Calculated properties

Compound; Symmetry; System; Method; Remark; Result
LaNiSb; F-43m, #216; (100) surface, LaSb-terminated, with Ni beneath and, on the other side, Ni-terminated, with LaSb beneath; r²SCAN; -; "mean surface energy 0.89 J/m²; filled surface states above valence top 0.26 eV; empty surface states below conduction bottom 0.19 eV; mean tensile surface stress averaged over directions -0.2 N/m"
Tl6SCl4; P4/mnc, #128; (101) surface, Cl-terminated, with Tl beneath; r2SCAN+rVV10; -; tensile surface stress averaged over directions 0.0 N/m
Sr2CoOsO6; P-1; -; r2SCAN+U; -; volume 12 Å³ per atom
Ba2(BO3)Br; P-3m1, #164; Se-for-Br substitution (Se(Br)); r2SCAN with HSE06 band edges; further charges may be stable; "unpaired electrons (charge 0) 1; unpaired electrons (charge -1) 0.00"